* ordered NbW0.5Mo0.5 (#25), at a pressure of 8 GPa: PBE unit-cell edge length a 3.192 angstrom, lattice parameter b 4.517 angstrom, c-axis lattice parameter 9.064 angstrom, mass per unit volume 11.83 g/cm3, average nearest-neighbor distance 2.746 angstrom, minimum first-shell distance around W 2.755 angstrom
* Al3Ni (#166), +0.75% axial strain in the [0001] direction: PET-OMat-S (machine-learned potential) average volume per atom 14.5 Å³ per atom